Simulation summary

We ran HSE06 on r2SCAN geometries on an O atom (neighbours Ga at 1.82 Å (which has 4 O), Zn at 1.88 Å (3 O), In at 2.54 Å (4 O); 3.37 Å from the defect) at an O vacancy (charge 0; the missing O was bonded to 2 In and 1 Ga; nearest metals In at 1.5 Å, Ga at 1.9 Å, Zn at 3.0 Å, In at 3.1 Å and Ga at 3.4 Å) in a-InGaZnO4 at a low density of 4.75 g/cm³ (remark: such values missed their lab check; a learned potential made the glass; includes a lasting rearrangement of the glass) and found that its quadrupole coupling C_Q of ¹⁷O is -6.43 MHz and its field-gradient asymmetry η is 0.70.